DFT results

LAK on r2SCAN geometries run on a-InGaZnO4 at a low density of 5.24 g/cm³, O atom (bonded to 1 In, 1 Ga and 1 Zn; 3.32 Å from the defect) at an O vacancy holding one H (charge -1; as H on metal; the missing O was bonded to 2 In and 2 Zn; nearest metals In at 1.7 Å, Zn at 1.8 Å, In at 2.1 Å, Zn at 2.3 Å and Ga at 3.4 Å) (remark: such values missed their lab check; a learned potential made the glass; it may ionize in a larger cell; metals trap two of the electrons, and in HSE06 such forms are almost never as stable as charge +1) finished: quadrupole coupling C_Q of ¹⁷O = -4.46 MHz